Simulation summary

## NiCl2(10-14), ligand transfer Cl* + Hdmae → dmae* + HCl (dmae = 2-dimethylaminoethoxide), which hands dmae to a top Ni atom (originally bonded to 5 Cl), 1.44 nm² cell
r2SCAN+rVV10 results
Bader charge of the reacting Cl atom at the transition state: -0.62 e
Bader charge of the reacting H atom at the transition state: 0.53 e
Bader charge of the reacting O atom at the transition state: -1.17 e